Calculated properties

compound  system  method  remark  result
bare MgO(100) surface  Cl atom (in Cl3Ti; bonded to Ti; Cl-Ti 2.27 Å) of the adsorbed product of the step TiCl4 → TiCl3* + Cl*, adsorption density 0.71 nm⁻²  HSE06 ΔSCF on r2SCAN+rVV10 geometries  its lab check passed, but had no case like this; the product may have lower forms  Cl 2p3/2 core-level binding energy (CLBE, from the surface's pre-adsorption vacuum level, aligned to one measured peak) 202.73 eV
hydroxylated monoclinic HfO2(-111), with 2.3 terminal OH and 2.3 bridging OH per nm²  Cl atom (in CH3Cl2Si; bonded to Si, and to Hf of the surface) of reacted SiMeCl3 (split into CH3Cl2Si (on Hf and O) and Cl (on Hf)), coverage 0.76 per nm²  PBEsol ΔSCF on r2SCAN+rVV10 geometries  its lab check passed, but had no case like this; other products may be lower  Cl 2p3/2 core-level binding energy (CLBE, from the surface's pre-adsorption vacuum level, aligned to one measured peak) 205.08 eV
distorted cubic TaN(100) without adsorbates  Cl atom (bonded to Mo, and to Ta of the surface; Cl-Mo 2.56 Å, Cl-surface Ta 2.46 Å; one of 2 alike) of intact adsorbed MoOCl4, adsorption density 0.65 nm⁻²  PBEsol ΔSCF on r2SCAN+rVV10 geometries  its lab check passed, but had no case like this; the thin slab distorts; the surface is metastable, as it has a lower form; partly dissociated, with a bond stretched by over 18%; the slab is probably too thin, so it may be 0.4 eV off; at best metastable, as a reacted form is lower  Cl 2p3/2 core-level binding energy relative to E$_{F}$ (calibrated against one experimental peak) 198.95 eV
Al(111) (clean surface)  Cl atom (in Cl4W; bonded to W, and to Al of the surface; one of 2 alike) of the adsorbed product of the step WCl5 → WCl4* + Cl*, adsorption density 0.91 nm⁻²  PBEsol ΔSCF on r2SCAN+rVV10 geometries  its lab check passed, but had no case like this; the product may have lower forms  Cl 2p3/2 core-level binding energy relative to E$_{F}$ (calibrated against one experimental peak) 199.15 eV